Calculated properties

formula, symmetry, method, remark, result
RbICl2, R-3m, DFT-HSE06, -, calculated minimum vertical gap between the valence and conduction bands 3.49 eV; calculated Eg (with SOC) 3.03 eV; calculated spin-orbit-corrected direct band-gap energy 3.37 eV
TmTl₂RbI₆, #146, DFT-HSE06, 4f levels left out, calculated minimum vertical gap between the valence and conduction bands 4.08 eV
Ba₂GeO₄ (barium orthogermanate), #14, DFT-HSE06, -, calculated minimum vertical gap between the valence and conduction bands 5.23 eV; calculated Eg (with SOC) 5.17 eV
Tl2Cu2US4, C2/m, DFT-HSE06, -, calculated minimum vertical gap between the valence and conduction bands 2.13 eV
FrKNaBi, P-3m1, DFT-HSE06, -, calculated minimum vertical gap between the valence and conduction bands 0.34 eV; calculated Eg (with SOC) 0.00 eV
Y₂EuF₈, #8, DFT-HSE06, -, calculated minimum vertical gap between the valence and conduction bands 3.94 eV
Rb2UO2Se2, C2/m, DFT-HSE06, -, calculated minimum vertical gap between the valence and conduction bands 2.36 eV; calculated Eg (with SOC) 1.97 eV; calculated spin-orbit-corrected direct band-gap energy 2.01 eV
Mo₄AlRb₅O₁₆, #1, DFT-r2SCAN, -, calculated minimum vertical gap between the valence and conduction bands 3.48 eV
UTm₂Cs₂Se₆, #12, r2SCAN+rVV10, 4f levels left out, calculated minimum vertical gap between the valence and conduction bands 0.85 eV; calculated Eg (with SOC) 0.75 eV
AcFeSbO6, P-31c, DFT-HSE06, -, calculated minimum vertical gap between the valence and conduction bands 1.54 eV; calculated Eg (with SOC) 1.45 eV
Be4B6O12S, I-43m, DFT-r2SCAN, -, calculated minimum vertical gap between the valence and conduction bands 8.24 eV
KTlCrO4, Cmcm, DFT-r2SCAN, -, calculated minimum vertical gap between the valence and conduction bands 2.13 eV; calculated Eg (with SOC) 1.98 eV
Bi₂(SO₄)₃ (bismuth sulfate), #167, DFT-r2SCAN, -, calculated minimum vertical gap between the valence and conduction bands 4.52 eV; calculated Eg (with SOC) 3.34 eV
BeTlRbBr₄, #11, DFT-HSE06, -, calculated minimum vertical gap between the valence and conduction bands 5.24 eV; calculated Eg (with SOC) 4.72 eV; calculated spin-orbit-corrected direct band-gap energy 4.78 eV
CrKAs₂O₇, #2, r2SCAN+U, -, calculated minimum vertical gap between the valence and conduction bands 3.39 eV
As₆O₁₃, #11, DFT-HSE06, -, calculated minimum vertical gap between the valence and conduction bands 3.04 eV; calculated Eg (with SOC) 2.94 eV
BaCuCmO₂(BO₃), #100, DFT-HSE06, -, calculated minimum vertical gap between the valence and conduction bands 3.44 eV; calculated Eg (with SOC) 2.76 eV
Sr2CdZrS5, Cmc21, DFT-r2SCAN, -, calculated minimum vertical gap between the valence and conduction bands 1.47 eV
CrAl₃Mg₂S₈, #166, DFT-HSE06, -, calculated minimum vertical gap between the valence and conduction bands 3.24 eV
GdTeAt, #59, DFT-HSE06, -, calculated minimum vertical gap between the valence and conduction bands 2.09 eV; calculated Eg (with SOC) 1.54 eV
AgKCsP, #11, DFT-HSE06, -, calculated minimum vertical gap between the valence and conduction bands 1.74 eV; calculated Eg (with SOC) 1.70 eV
Cd₃LiCsO₄, #8, DFT-r2SCAN, -, calculated minimum vertical gap between the valence and conduction bands 1.43 eV
W₂CrRbO₈, #164, r2SCAN+U, -, calculated minimum vertical gap between the valence and conduction bands 3.50 eV; calculated Eg (with SOC) 3.32 eV
Ba3LaPt2O9, C2/c, DFT-HSE06, -, calculated minimum vertical gap between the valence and conduction bands 0.34 eV